Relaxed structures from a DFT study of O on As's site at the As core of the Frank partial of vacancy type in GaAs (F-43m)

They can include metastable forms and reference structures, such as a clean host or a free molecule. Learned potentials proposed many of the starting structures, and made any amorphous part.

The defect in the dipole's cell (As307Ga308O, charge -1), relaxed in r2SCAN:
616
Lattice="21.3215 -21.2769 -1.8854 20.0624 21.2769 1.9412 0 0 16.0337" pbc="T T T"
Ga 10.259 -3.691 -0.052
Ga 26.367 -11.07 0.025
As 26.328 -8.6 0.038
Ga 28.571 -7.612 0.011
As 33.085 -7.423 0.048
Ga 7.851 -6.674 0.043
As 28.52 -5.2 0.028
As 14.844 -4.968 0.05
Ga 24.019 -4.55 0.045
As 7.891 -4.212 0.03
Ga 30.557 -3.864 0.044
Ga 3.344 -2.98 0.029
As 24.094 -2.112 0.038
Ga 29.535 -1.687 0.038
Ga 26.357 -1.223 0.024
As 3.491 -0.498 0.041
As 19.123 -18.332 0.093
Ga 21.517 -17.575 0.094
As 21.633 -15.113 0.076
Ga 24.01 -14.347 0.066
Ga 16.966 -14.099 0.079
As 24.026 -11.881 0.054
As 17.021 -11.634 0.071
Ga 19.372 -10.95 0.068
Ga 12.434 -10.417 0.078
As 19.395 -8.498 0.062
As 12.449 -7.964 0.086
Ga 21.722 -7.76 0.057
Ga 14.819 -7.401 0.055
Ga 35.276 -6.237 0.064
As 21.715 -5.311 0.051
Ga 17.191 -4.336 0.057
As 35.285 -3.711 0.058
Ga 37.641 -2.836 0.061
As 17.237 -1.913 0.071
Ga 19.552 -1.171 0.057
Ga 12.66 -0.825 0.054
As 37.715 -0.34 0.052
As 12.71 1.492 0.774
Ga 10.021 7.105 1.773
Ga 29.8 -10.672 1.943
As 11.295 4.743 1.916
As 7.583 6.095 1.919
As 13.879 7.688 1.936
As 9.719 9.821 1.881
Ga 11.678 11.355 1.935
Ga 27.617 -14.318 2.012
As 27.56 -11.81 2.033
As 29.802 -8.181 2.013
Ga 25.187 -7.782 2.044
Ga 31.899 -6.76 2.044
As 25.164 -5.325 2.045
Ga 27.42 -4.383 2.031
As 31.893 -4.243 2.048
As 4.485 -3.865 2.035
Ga 6.871 -3.219 2.049
As 27.718 -1.947 2.034
Ga 22.988 -1.253 2.046
As 34.07 -0.286 2.044
Ga 4.803 0.293 2.018
Ga 31.874 1.003 2.031
As 22.97 1.177 2.039
Ga 25.281 1.951 2.032
Ga 18.496 2.106 2.04
As 4.994 2.787 1.995
Ga 7.413 3.55 1.997
As 32.158 3.485 2.023
Ga 34.546 4.039 2.025
As 25.28 4.359 2.021
As 18.468 4.535 2.016
Ga 27.63 4.922 2.019
Ga 13.725 5.276 2.017
Ga 20.769 5.302 2.013
As 34.665 6.523 2.015
As 27.715 7.354 2.006
As 20.808 7.739 1.992
Ga 30.098 7.855 2.009
Ga 23.128 8.469 1.997
Ga 16.168 8.579 1.951
As 30.125 10.31 2
As 23.17 10.91 1.985
As 16.27 11.03 1.964
Ga 25.511 11.583 1.99
Ga 18.579 11.855 1.973
As 25.548 14.027 1.978
As 18.622 14.317 1.962
Ga 20.96 15.092 1.97
As 21.036 17.554 1.961
As 22.707 -18.402 2.1
Ga 17.953 -17.481 2.096
As 25.222 -15.149 2.055
As 18.092 -15.004 2.083
Ga 20.463 -14.276 2.079
As 20.515 -11.812 2.07
As 13.559 -11.34 2.072
Ga 22.862 -11.054 2.059
Ga 15.915 -10.721 2.076
As 22.869 -8.592 2.057
As 15.933 -8.269 2.073
As 8.954 -7.588 2.055
Ga 18.283 -7.626 2.068
Ga 11.305 -6.987 2.061
As 18.297 -5.186 2.065
As 11.319 -4.506 2.06
Ga 20.614 -4.458 2.058
Ga 13.731 -4.155 2.071
Ga 34.057 -2.913 2.054
As 20.678 -2.018 2.054
As 13.703 -1.762 2.081
Ga 16.07 -1.073 2.051
As 7.138 -0.728 2.054
Ga 38.958 0.466 2.053
As 16.223 1.325 2.054
As 12.632 1.594 3.28
Ga 14.963 2.161 3.947
As 19.974 20.882 3.95
Ga 26.347 -11.062 4.044
As 12.453 -7.949 4.043
Ga 28.56 -7.599 4.022
As 28.516 -5.191 4.035
Ga 30.556 -3.863 4.048
Ga 3.348 -2.965 4.031
As 17.227 -1.896 4.048
Ga 29.534 -1.687 4.017
Ga 19.544 -1.162 4.044
As 3.499 -0.482 4.004
Ga 1.168 0.403 3.996
As 30.532 0.509 4.041
Ga 35.364 0.533 4.039
As 26.384 1.151 4.046
Ga 21.833 2.019 4.04
As 8.544 2.64 4.033
As 35.628 3.062 4.034
Ga 10.947 3.487 3.995
Ga 3.787 3.654 3.984
As 28.726 4.119 4.043
As 21.873 4.454 4.023
Ga 31.118 4.48 4.039
As 15.02 4.557 3.969
Ga 24.187 5.188 4.037
Ga 17.31 5.367 3.995
As 31.214 6.936 4.02
Ga 33.584 7.478 4.023
As 24.249 7.617 4
As 17.356 7.798 3.96
Ga 26.594 8.264 3.988
Ga 12.791 8.355 4.013
Ga 19.669 8.581 3.983
As 26.634 10.696 3.988
As 12.896 10.786 3.96
As 19.726 11.03 3.979
Ga 29.01 11.232 4.001
Ga 15.121 11.809 3.976
Ga 22.053 11.783 3.985
As 22.105 14.239 3.976
As 15.153 14.284 3.959
Ga 24.457 14.943 3.985
Ga 17.465 15.145 3.965
As 17.506 17.614 3.954
Ga 19.872 18.405 3.96
As 19.126 -18.332 4.103
Ga 21.519 -17.576 4.104
As 21.634 -15.114 4.083
Ga 24.009 -14.349 4.066
Ga 16.972 -14.105 4.088
As 24.017 -11.883 4.065
As 17.027 -11.639 4.078
Ga 19.38 -10.954 4.077
Ga 12.441 -10.403 4.061
As 26.324 -8.596 4.051
As 19.401 -8.501 4.071
Ga 21.73 -7.765 4.065
Ga 14.82 -7.383 4.087
As 33.07 -7.402 4.069
Ga 7.856 -6.659 4.062
Ga 35.274 -6.231 4.072
As 21.721 -5.315 4.061
As 14.84 -4.947 4.097
Ga 24.027 -4.557 4.054
Ga 17.187 -4.32 4.066
As 7.899 -4.19 4.069
As 35.281 -3.706 4.06
Ga 37.639 -2.833 4.069
As 24.097 -2.118 4.054
Ga 26.36 -1.232 4.05
Ga 12.667 -0.718 4.074
As 37.715 -0.337 4.057
Ga 8.25 0.133 4.139
As 19.528 1.271 4.073
As 10.905 6.882 4.066
Ga 10.263 -3.648 4.161
As 10.339 -1.221 4.795
Ga 28.603 1.827 4.799
Ga 9.549 7.623 5.865
As 9.543 10.087 5.938
As 4.469 -3.855 6.04
As 27.741 -1.954 6.048
Ga 4.671 0.349 6.026
Ga 31.932 0.884 6.042
As 22.921 1.168 6.042
Ga 25.203 1.913 6.037
Ga 18.333 2.132 6.047
As 4.968 2.831 6
As 32.157 3.422 6.031
Ga 7.389 3.651 6.011
Ga 34.534 4.029 6.037
As 25.314 4.343 6.026
As 18.43 4.557 6.02
Ga 13.841 5.136 6.016
Ga 27.65 5.058 6.024
Ga 20.746 5.297 6.019
As 7.414 6.206 5.954
As 34.669 6.515 6.03
As 27.699 7.454 6.013
As 14.012 7.58 5.969
As 20.815 7.738 5.985
Ga 30.1 7.875 6.017
Ga 16.249 8.541 6.003
Ga 23.134 8.474 5.997
As 30.133 10.326 6.008
As 23.176 10.916 5.991
As 16.286 11.004 5.975
Ga 11.685 11.387 5.958
Ga 25.522 11.572 5.998
Ga 18.587 11.854 5.984
As 25.557 14.024 5.991
As 18.627 14.317 5.971
Ga 20.965 15.097 5.977
As 21.04 17.56 5.966
As 22.704 -18.402 6.118
Ga 17.956 -17.479 6.106
As 25.165 -15.148 6.099
As 18.102 -15.002 6.095
Ga 20.478 -14.277 6.097
Ga 27.518 -14.307 6.075
As 20.521 -11.813 6.084
As 27.517 -11.795 6.076
As 13.55 -11.319 6.077
Ga 22.869 -11.058 6.08
Ga 15.915 -10.734 6.082
Ga 29.696 -10.554 6.056
As 22.874 -8.595 6.072
As 15.937 -8.288 6.078
As 29.769 -8.096 6.064
Ga 25.191 -7.786 6.066
As 8.975 -7.59 6.061
Ga 18.283 -7.627 6.074
Ga 11.359 -7.098 6.07
Ga 31.895 -6.725 6.07
As 25.169 -5.328 6.06
As 18.293 -5.187 6.069
As 11.404 -4.668 6.07
Ga 20.61 -4.46 6.063
Ga 27.428 -4.391 6.053
As 31.885 -4.215 6.064
Ga 13.729 -3.983 6.078
Ga 6.833 -3.167 6.058
Ga 34.072 -2.92 6.065
As 20.647 -2.022 6.059
As 13.824 -1.524 6.093
Ga 22.963 -1.261 6.052
Ga 16.175 -1.004 6.058
As 6.924 -0.634 6.07
As 34.131 -0.311 6.054
Ga 38.967 0.465 6.062
As 15.99 1.401 6.071
As 12.036 3.497 6.209
As 10.368 -1.187 7.324
Ga 28.602 1.832 7.272
Ga 8.328 0.228 7.945
As 10.677 6.971 7.884
As 7.912 -4.181 8.039
Ga 10.271 -3.619 7.969
Ga 3.353 -2.955 8.044
Ga 26.361 -1.228 8.04
Ga 1.167 0.404 8.036
As 30.529 0.515 8.04
As 26.385 1.155 8.03
As 19.526 1.275 8.024
Ga 21.831 2.023 8.041
As 8.598 2.835 8.023
As 35.632 3.06 8.042
Ga 3.783 3.654 8.006
As 28.724 4.127 8.01
Ga 10.715 4.459 8.044
As 21.87 4.458 8.025
Ga 31.118 4.482 8.019
Ga 24.184 5.191 8.009
As 31.214 6.938 8.019
Ga 33.58 7.493 8.026
As 24.24 7.62 8.012
As 17.444 7.794 7.997
Ga 12.831 8.246 7.956
Ga 26.588 8.264 8.033
Ga 19.732 8.589 8
As 12.881 10.709 7.953
As 26.633 10.697 8.013
As 19.747 11.037 7.987
Ga 29.008 11.233 8.011
Ga 15.113 11.783 7.968
Ga 22.068 11.792 7.994
As 22.11 14.247 7.984
As 15.144 14.27 7.963
Ga 24.459 14.952 7.988
Ga 17.462 15.141 7.971
As 17.506 17.614 7.961
Ga 19.878 18.41 7.968
As 19.999 20.888 7.957
As 19.125 -18.331 8.114
Ga 21.519 -17.573 8.121
As 21.641 -15.112 8.115
Ga 24.02 -14.344 8.128
Ga 16.973 -14.101 8.097
As 24.018 -11.88 8.1
As 17.028 -11.637 8.088
Ga 26.349 -11.065 8.106
Ga 19.38 -10.952 8.087
Ga 12.436 -10.411 8.091
As 26.321 -8.596 8.084
As 19.401 -8.499 8.078
As 12.451 -7.954 8.098
Ga 21.73 -7.762 8.075
Ga 28.549 -7.585 8.092
Ga 14.817 -7.38 8.066
As 33.075 -7.414 8.069
Ga 7.863 -6.651 8.056
Ga 35.276 -6.236 8.08
As 21.72 -5.313 8.067
As 28.509 -5.18 8.077
As 14.839 -4.941 8.056
Ga 24.026 -4.554 8.064
Ga 17.186 -4.313 8.069
Ga 30.552 -3.855 8.074
As 35.283 -3.709 8.075
Ga 37.64 -2.835 8.078
As 24.097 -2.115 8.054
As 17.221 -1.889 8.08
Ga 29.531 -1.681 8.061
Ga 19.539 -1.158 8.069
Ga 12.678 -0.571 8.088
As 3.502 -0.471 8.054
As 37.716 -0.338 8.069
Ga 35.366 0.532 8.066
As 15.063 4.55 8.067
Ga 17.344 5.364 8.055
Ga 14.908 2.151 8.192
As 12.546 1.767 8.862
Ga 9.483 7.607 9.879
As 9.545 10.071 9.948
As 4.501 -3.846 10.045
Ga 6.888 -3.18 10.04
As 7.172 -0.669 10.018
Ga 4.816 0.313 10.034
Ga 31.874 1.004 10.049
As 22.967 1.181 10.045
Ga 25.278 1.954 10.043
As 4.981 2.811 10.024
As 32.159 3.486 10.038
Ga 7.386 3.602 10.016
Ga 34.548 4.039 10.042
As 25.275 4.362 10.031
Ga 27.627 4.924 10.033
Ga 20.78 5.308 10.039
As 7.399 6.174 9.982
As 34.671 6.523 10.03
As 27.713 7.357 10.021
As 14.085 7.697 9.961
As 20.818 7.747 10.025
Ga 30.097 7.856 10.024
Ga 23.137 8.477 10.022
Ga 16.324 8.611 9.987
As 30.128 10.311 10.015
As 23.18 10.92 10.003
As 16.311 11.052 9.976
Ga 11.699 11.369 9.95
Ga 25.521 11.595 10.007
Ga 18.611 11.877 9.986
As 25.561 14.043 9.994
As 18.639 14.334 9.977
Ga 20.976 15.109 9.985
As 21.046 17.569 9.977
As 22.712 -18.403 10.127
Ga 17.952 -17.482 10.115
As 25.246 -15.151 10.142
As 18.092 -15.005 10.105
Ga 20.463 -14.277 10.11
As 20.512 -11.812 10.096
As 27.575 -11.807 10.116
As 13.559 -11.34 10.084
Ga 22.857 -11.052 10.1
Ga 15.915 -10.719 10.086
As 22.865 -8.591 10.085
As 15.933 -8.267 10.078
As 29.798 -8.168 10.089
Ga 25.182 -7.779 10.087
As 8.96 -7.584 10.065
Ga 18.282 -7.622 10.078
Ga 11.309 -6.978 10.071
Ga 31.896 -6.751 10.079
As 25.161 -5.321 10.074
As 18.296 -5.181 10.071
As 11.322 -4.494 10.067
Ga 20.613 -4.453 10.068
Ga 27.413 -4.37 10.077
As 31.891 -4.237 10.071
Ga 13.727 -4.107 10.068
Ga 34.058 -2.911 10.073
As 20.675 -2.013 10.061
As 27.716 -1.938 10.065
As 13.687 -1.706 10.065
Ga 22.985 -1.248 10.058
Ga 16.064 -1.057 10.078
As 34.07 -0.284 10.061
Ga 38.959 0.467 10.071
As 16.221 1.339 10.067
Ga 18.493 2.112 10.058
As 18.482 4.541 10.053
Ga 13.959 5.302 10.097
Ga 27.652 -14.313 10.162
Ga 29.816 -10.652 10.172
As 11.542 4.845 10.465
As 12.714 1.529 11.411
As 10.844 6.925 11.775
Ga 12.872 8.342 11.929
Ga 3.347 -2.972 12.041
Ga 29.535 -1.686 12.037
As 3.497 -0.49 12.008
Ga 1.169 0.402 12.013
Ga 15.022 2.148 12.004
As 8.552 2.57 12.03
Ga 3.795 3.649 12.029
As 21.884 4.455 12.046
As 31.213 6.937 12.034
Ga 33.583 7.478 12.035
As 24.253 7.619 12.024
As 17.378 7.801 12.036
Ga 26.597 8.267 12.007
Ga 19.689 8.588 12.031
As 26.637 10.7 12.005
As 12.893 10.775 11.969
As 19.737 11.037 12
Ga 29.014 11.235 12.015
Ga 15.127 11.801 11.973
Ga 22.064 11.791 12.004
As 22.115 14.249 11.992
As 15.153 14.279 11.97
Ga 24.468 14.958 12
Ga 17.467 15.144 11.979
As 17.505 17.613 11.97
Ga 19.872 18.407 11.976
As 19.974 20.884 11.966
As 19.125 -18.334 12.122
Ga 21.518 -17.579 12.128
As 21.635 -15.116 12.114
Ga 24.012 -14.351 12.12
Ga 16.963 -14.104 12.103
As 24.02 -11.884 12.102
As 17.019 -11.638 12.092
Ga 26.356 -11.072 12.111
Ga 19.37 -10.951 12.095
Ga 12.442 -10.406 12.072
As 26.325 -8.601 12.087
As 19.393 -8.498 12.085
As 12.454 -7.954 12.05
Ga 21.72 -7.758 12.084
Ga 28.562 -7.599 12.091
Ga 14.82 -7.386 12.088
As 33.087 -7.409 12.074
Ga 7.853 -6.669 12.068
Ga 35.279 -6.232 12.085
As 21.713 -5.31 12.076
As 28.514 -5.191 12.076
As 14.842 -4.95 12.083
Ga 24.017 -4.548 12.073
Ga 17.19 -4.326 12.078
As 7.895 -4.202 12.061
Ga 30.556 -3.863 12.076
As 35.285 -3.708 12.074
Ga 37.641 -2.834 12.085
As 24.092 -2.11 12.068
As 17.233 -1.904 12.058
Ga 19.55 -1.166 12.058
Ga 26.354 -1.222 12.07
Ga 12.665 -0.784 12.116
As 37.715 -0.338 12.073
Ga 8.239 0.075 12.145
As 30.533 0.51 12.058
Ga 35.364 0.531 12.058
As 26.382 1.159 12.061
As 19.543 1.266 12.081
Ga 21.845 2.02 12.054
As 35.627 3.061 12.051
Ga 10.998 3.166 12.138
As 28.725 4.119 12.057
As 15.085 4.54 12.094
Ga 31.117 4.48 12.054
Ga 24.196 5.19 12.055
Ga 17.366 5.366 12.062
Ga 10.261 -3.683 12.173
As 10.332 -1.269 12.816
Ga 28.602 1.828 12.814
As 9.782 9.762 13.915
Ga 29.902 -10.742 14.013
As 6.888 -0.728 14.048
Ga 4.655 0.304 14.044
As 4.986 2.777 14.025
As 32.154 3.421 14.047
Ga 7.425 3.513 14.047
As 25.32 4.345 14.044
Ga 27.656 5.058 14.04
As 34.662 6.515 14.044
As 27.703 7.454 14.03
As 13.891 7.625 14.015
As 20.818 7.735 14.027
Ga 30.103 7.875 14.033
Ga 23.138 8.474 14.026
Ga 16.182 8.564 14.037
As 30.134 10.326 14.023
As 23.174 10.913 14.011
As 16.272 11.018 13.991
Ga 11.644 11.379 13.964
Ga 25.52 11.568 14.015
Ga 18.582 11.852 13.998
As 25.553 14.019 14.006
As 18.623 14.315 13.987
Ga 20.962 15.093 13.992
As 21.038 17.556 13.98
As 22.714 -18.408 14.132
Ga 17.95 -17.48 14.121
As 25.234 -15.163 14.111
As 18.088 -15.002 14.11
Ga 27.637 -14.359 14.12
Ga 20.459 -14.275 14.11
As 20.509 -11.811 14.099
As 27.61 -11.84 14.077
As 13.546 -11.32 14.094
Ga 22.854 -11.05 14.095
Ga 15.91 -10.734 14.096
As 22.863 -8.588 14.087
As 15.932 -8.289 14.088
As 29.825 -8.228 14.059
Ga 25.18 -7.774 14.08
As 8.968 -7.597 14.075
Ga 18.278 -7.63 14.09
Ga 11.357 -7.128 14.084
Ga 31.896 -6.763 14.078
As 25.161 -5.317 14.076
As 18.291 -5.193 14.083
As 11.407 -4.706 14.079
Ga 20.606 -4.462 14.08
Ga 27.417 -4.372 14.072
As 31.894 -4.24 14.077
Ga 13.743 -4.053 14.087
As 4.447 -3.886 14.054
Ga 6.814 -3.235 14.059
Ga 34.072 -2.93 14.081
As 20.65 -2.025 14.074
As 27.735 -1.94 14.066
As 13.849 -1.609 14.095
Ga 22.963 -1.26 14.07
Ga 16.195 -1.046 14.085
As 34.129 -0.316 14.07
Ga 38.967 0.463 14.079
Ga 31.933 0.883 14.058
As 22.926 1.168 14.059
As 16.051 1.361 14.089
Ga 25.207 1.917 14.055
Ga 18.384 2.117 14.07
Ga 34.531 4.029 14.053
As 18.467 4.542 14.069
Ga 13.836 5.201 14.074
Ga 20.774 5.294 14.052
As 7.597 6.036 14.058
As 11.489 4.38 14.198
Ga 10.139 6.556 14.286
As 10.327 -1.276 15.34
Ga 28.603 1.83 15.289
O 10.852 7.355 15.942
Ga 8.215 0.035 15.976
As 26.385 1.158 16.049
Ga 3.8 3.638 16.023
As 28.726 4.125 16.028
Ga 31.119 4.481 16.036
Ga 24.198 5.188 16.032
As 31.212 6.938 16.036
Ga 33.577 7.492 16.042
As 24.248 7.616 16.032
As 17.372 7.788 16.021
Ga 12.574 8.274 15.968
Ga 19.682 8.578 16.02
As 12.862 10.737 15.957
As 26.63 10.691 16.03
As 19.723 11.025 16.006
Ga 29.004 11.228 16.027
Ga 15.096 11.782 15.989
Ga 22.05 11.776 16.012
As 22.093 14.229 16
As 15.142 14.27 15.979
Ga 24.441 14.927 16.004
Ga 17.458 15.138 15.988
As 17.505 17.611 15.978
Ga 19.877 18.405 15.984
As 19.998 20.883 15.973
Ga 1.165 0.398 16.051
As 30.53 0.511 16.056
Ga 35.364 0.529 16.081
As 19.546 1.26 16.053
Ga 21.847 2.016 16.065
As 8.539 2.505 16.05
As 35.627 3.058 16.058
As 21.889 4.45 16.052
As 15.011 4.556 16.094
Ga 17.314 5.356 16.061
Ga 26.593 8.261 16.051
Ga 15.014 2.162 16.17
Ga 10.967 3.131 16.204
